{"formula": "LaAl2BiO6 (lanthanum aluminum bismuth oxide)", "sg": "R32", "xc": "PBE", "density ρ [g/cm3]": 7.430, "⟨dNN⟩ [Å]": 2.028, "cell parameter a [Å]": 5.414, "cell parameter along the c axis [Å]": 13.15, "Al-site bond length averaged over the 6 nearest neighbours [Å]": 1.928}
{"formula": "Sn2S3Se", "sg": "P3m1", "case": "at 2 GPa", "xc": "rev-vdW-DF2", "atomic volume [Å³/atom]": 22.6}
{"formula": "MoW3Se3Te5", "sg": "Pm", "case": "uniaxial strain ε = -0.8% along [010]", "xc": "r2SCAN", "density of states within about 0.4 eV of the Fermi energy [states/eV per atom]": 0.224}
{"formula": "In3GaAlSb5 (indium gallium aluminum antimonide)", "sg": "Cm", "case": "(100) biaxial strain, ε = +3%", "xc": "PBE", "atomic volume [Å³/atom]": 35.2}
{"formula": "TiWCo4 intermetallic", "sg": "F-43m", "case": "uniaxial strain ε = -2% along [110]", "xc": "EAM (force field)", "atomic volume [Å³/atom]": 12.8}
{"formula": "Y2GaSn2As (yttrium gallium tin arsenide)", "sg": "Amm2", "case": "-2.4% axial strain along [100] at fixed cross-section", "xc": "MACE-MPA-0 (machine-learned potential)", "elastic strain energy [meV/atom]": 4.940, "σ (uniaxial, tension positive) [GPa]": -2.846}
{"formula": "Zr3N4", "sg": "Fd-3m", "xc": "HSE06", "computed minimum direct energy gap [eV]": 1.775, "expt.": "Zr3N4 (cubic (c-Zr3N4), I-43d): band gap 1.6 eV"}
{"formula": "CdMg3N2I2", "sg": "Cmm2", "case": "+2.4% axial strain along [010] at fixed cross-section", "xc": "HSE06@PBE", "remark": "doubtful: the step to a band edge, which was taken from another method's bands, may not hold here", "computed minimum direct energy gap [eV]": 1.658}
{"formula": "ordered In0.5Ga0.5As", "sg": "P4/mmm", "xc": "PBE", "density of states within about 0.2 eV of the Fermi energy [states/eV per atom]": 0.398, "⟨vF⟩ [10⁵ m/s]": 8.488}
{"formula": "Mn2Fe4CdSn intermetallic", "sg": "R-3m", "xc": "MACE-MPA-0 (machine-learned potential)", "stiffness matrix element C44 [GPa]": 35.77, "Hill-averaged Poisson ratio": 0.349, "polycrystalline longitudinal sound velocity [km/s]": 4.493, "vt (polycrystal) [km/s]": 2.165, "Debye temperature ΘD from the average sound velocity [K]": 301.5}
{"formula": "ordered In0.5Ga0.5Se", "case": "2D sheet, -0.8% in-plane uniaxial strain perpendicular to the shortest lattice vector", "xc": "HSE06+D3(BJ)", "remark": "doubtful", "CBM depth below vacuum [eV]": 4.05}
{"formula": "Sc3BSn", "sg": "Pm-3m", "xc": "PBEsol", "lowest zone-center optical phonon frequency (negative if imaginary) [1/cm]": 127.5}
{"formula": "Zn6SSe5", "sg": "P3m1", "xc": "AM05", "lowest zone-center optical phonon frequency (negative if imaginary) [1/cm]": 33.53}
{"formula": "InBNP", "sg": "P-6m2", "xc": "PBE+D3(BJ)", "remark": "doubtful", "stiffness matrix element C44 [GPa]": 4.32, "Hill-averaged Poisson ratio": 0.377}
{"formula": "ordered CdSe0.5Te0.5", "sg": "P3m1", "xc": "bond-order (force field)", "B0 [GPa]": 43}
{"formula": "PbSrTi2O6", "sg": "P4mm", "xc": "PBE", "cell parameter a [Å]": 3.922, "cell parameter along the c axis [Å]": 8.185, "density ρ [g/cm3]": 6.416, "⟨dNN⟩ [Å]": 2.043, "shortest Ti nearest-neighbour distance [Å]": 1.803, "first-shell Ti bond distance (max.) [Å]": 1.978}